DFT results

Formula	Symmetry	System	Functional	Remark	Surface energy σ [J/m^2]
La3NPBi	P21/m	(010) surface, 6.5 Å film	r2SCAN+SOC	doubtful: it includes the strain energy of another functional's geometry	1.00
Cu4ScP2	R-3m, No. 166	(11-20) facet, 5.9 Å film	DFT-LDA	doubtful: it includes the strain energy of another functional's geometry	1.75
GaCoFeSi	F-43m, No. 216	(110) facet, 5.9 Å film	PET-OMat-S (machine-learned potential)	-	1.34
MgZr3Pt2PdAl2	Amm2	(010) surface, 12.4 Å film	HSE06 hybrid DFT	doubtful: it includes the strain energy of another functional's geometry	2.19
YbCd2	P63/mmc	(10-10) surface, 15.4 Å film	DFT (PBEsol)	-	0.86
rock-salt barium polonide	-	(110) facet, 5.0 Å film	HSE06 hybrid DFT	-	0.40
AlCr4Nb5	P4/mmm, No. 123	(101) facet, 12.2 Å film	HISS	doubtful: it includes the strain energy of another functional's geometry	0.61
AuV8	I4/mmm, No. 139	(100) facet, 4.4 Å film	DFT (PBEsol)	-	3.13
AuScBa	P4/nmm, No. 129	(100) facet, 12.0 Å film	rev-vdW-DF2	doubtful: it includes the strain energy of another functional's geometry	0.82
AlRh2Mo	P4/mmm, No. 123	(110) facet, 4.0 Å film	r2SCAN meta-GGA	-	2.51
MgBa2B2S6	C2/m, No. 12	(100) facet, 5.0 Å film	DFT-LDA	doubtful: it includes the strain energy of another functional's geometry	0.58
Pd3InSn2	Cmcm	(100) surface, 12.2 Å film	PET-OMAD-S (machine-learned potential)	-	1.12
Sn4NiPd2	R-3m, No. 166	(10-11) facet, 14.4 Å film	DFT-LDA	doubtful: it includes the strain energy of another functional's geometry	1.06
Co5Ti	Cmmm, No. 65	(100) facet, 5.2 Å film	MEAM (force field)	-	2.52
VHf2N3	P-3m1, No. 164	(10-10) facet, 8.1 Å film	SevenNet-l3i5 (machine-learned potential)	-	2.04
MnZrGe	I4/mmm, No. 139	(100) facet, 11.3 Å film	PET-OMat-S (machine-learned potential)	-	1.93
LaCoAl	Pbcm	(100) surface, 11.1 Å film	DFT (PBEsol)	-	0.78
Pd8Rh	I4/mmm, No. 139	(110) facet, 11.6 Å film	r2SCAN+SOC	doubtful: it includes the strain energy of another functional's geometry	1.73
AlMg2Ca3	P4/mmm, No. 123	(110) facet, 10.8 Å film	r2SCAN meta-GGA	-	0.69
Ni3Rh	I4/mmm, No. 139	(100) facet, 7.1 Å film	vdW-DF2	doubtful: it includes the strain energy of another functional's geometry	1.59
Ni2PdPt	R-3m, No. 166	(11-20) facet, 4.0 Å film	DFT (PBEsol)	-	2.28
CoNiCuAl3	P4mm	(110) surface, 4.1 Å film	MACE-MPA-0 (machine-learned potential)	-	1.59
HgCd4O5	C2/m, No. 12	(100) facet, 14.4 Å film	DFT-LDA	doubtful: it includes the strain energy of another functional's geometry	1.54
YSc2N3	P21/m	(100) surface, 11.3 Å film	MACE-MPA-0 (machine-learned potential)	-	2.62
Bi2AuMg6	P-62m, No. 189	(10-10) facet, 19.8 Å film	SCAN+rVV10	doubtful: it includes the strain energy of another functional's geometry	0.62
Al6MnSi2	P-62m, No. 189	(10-10) facet, 11.8 Å film	optB86b-vdW	doubtful: it includes the strain energy of another functional's geometry	1.14
Ti4Co5Cu	P4/mmm	(101) surface, 8.7 Å film	EAM (force field)	-	1.95
Au5Ag	Cmmm	(010) surface, 12.4 Å film	DFT (PBEsol)	-	1.16
Ga2Ti6O	Fm-3m, No. 225	(111) facet, 4.6 Å film	DFT (PBEsol)	-	2.31
Rh2CaB2	Fddd, No. 70	(010) facet, 4.6 Å film	MACE-MPA-0 (machine-learned potential)	-	1.52
NiZr4S8	C2/m, No. 12	(100) facet, 8.4 Å film	DFT (PBEsol)	-	1.47
LuKO2	R-3m, No. 166	(11-20) facet, 6.7 Å film	r2SCAN+D3(BJ)-ATM	-	1.37